- InSe(0001) [P6_3/mmc]/cubic InP(111)B junction: r2SCAN+rVV10 with HSE06 band edges valence-band edge of InSe above that of InP 0.474 eV, conduction-band edge of InSe above that of InP 0.214 eV
- cubic TiIr3(100)/fcc Au(111) stack, fit 2: r2SCAN+rVV10 work of separation 3.97 J/m2, shortest distance across the interface 2.75 Å, contact potential difference (CPD) -0.108 eV
- R-3m RbSmSe2(0001) on P63/mmc MoSe2(0001): r2SCAN+rVV10 work of separation 0.228 J/m2, shortest distance across the interface 3.42 Å, dipole potential step across the interface -2.08 eV
- Ni3Be on amorphous ZrO2: r2SCAN meta-GGA (remark: a learned potential made the glass) Φm of the separated electrode 4.40 eV, rigid work of separation 2.37 J/m2